| formula | space group | theory | result |
|---|---|---|---|
| GeSiO4 | Cmmm | DFT-HSE06 | theoretical smallest valence-to-conduction band gap at the same k-point 5.124 eV |
| Mg4SnSiO8 | P3m1, No. 156 | DD-r2SCANH | theoretical smallest valence-to-conduction band gap at the same k-point 6.559 eV; median optical transition energy E_med 14.64 eV |